First-principles data

## monoclinic HfO2 (P2_1/c, monoclinic), Ba–W complex (Ba_{Hf}–W_{Hf})
HSE06 hybrid DFT results
remark: some electrons of Ba_Hf–W_Hf(-3) may be the host's own; some electrons of W_Hf(-3) may be the host's own
binding energy (positive if they attract) (Fermi level at the conduction band's bottom): -0.68 eV

## alpha-quartz SiO2 (P3_221, trigonal), Mg–S complex (Mg_{Si}–S_{O})
HSE06 hybrid DFT results
binding energy (positive if they attract) (Fermi level at mid-gap): 1.38 eV
binding energy (positive if they attract) (Fermi level at the conduction band's bottom): 0.71 eV

## m-ZrO2, N–Si complex (N_{O}–Si_{Zr})
HSE06 hybrid DFT results
remark: the host may rearrange around N_O–Si_Zr(+7); N_O–Si_Zr(+7) may not be converged
binding energy (positive if they attract) (N_O(+5) + Si_Zr(+1) + h⁺ → N_O–Si_Zr(+7)): 2.07 eV

## monoclinic Ga2O3, F–Zn complex (F_{O}–Zn_{Ga})
PBE0 results
binding energy (positive if they attract) (F_O(+1) + Zn_Ga(0) → F_O–Zn_Ga(+1)): 0.43 eV
binding energy (positive if they attract) (F_O(+1) + Zn_Ga(-1) → F_O–Zn_Ga(0)): 0.87 eV

## zinc-blende GaP (F-43m), Cd on Ga's site next to S on P's site
HSE06 hybrid DFT results
binding energy (positive if they attract) (Fermi level at the valence band's top): 0.72 eV
binding energy (positive if they attract) (Fermi level at mid-gap): 0.72 eV
binding energy (positive if they attract) (Fermi level at the conduction band's bottom): 0.72 eV
binding energy (positive if they attract) (between neutral defects): 2.96 eV

## ordered Hf0.5Zr0.5O2 (Pc, monoclinic), La–Sc complex (La_{Hf}–Sc_{Hf}), ordered arrangement of the alloy atoms
PBE0 results
remark: the host may rearrange around La_Hf–Sc_Hf(+1); the host may rearrange around La_Hf(+1)
binding energy (positive if they attract) (La_Hf(+1) + Sc_Hf(0) → La_Hf–Sc_Hf(+1)): 1.00 eV

## hexagonal La2O3 (P-3m1, trigonal), N–Sr complex (N_{O}–Sr_{La})
r2SCAN meta-GGA results
remark: N_O–Sr_La(+6) may not be converged; the host may rearrange around N_O(+7); N_O(+7) may not be converged
binding energy (positive if they attract) (N_O(+7) + Sr_La(-1) → N_O–Sr_La(+6)): 1.43 eV

## β-Si3N4 (P63/m), P on Si's site next to Ti on Si's site
r2SCAN meta-GGA results
remark: some electrons of P_Si–Ti_Si(-3) may be the host's own
binding energy (positive if they attract) (P_Si(-2) + Ti_Si(-1) → P_Si–Ti_Si(-3)): 0.18 eV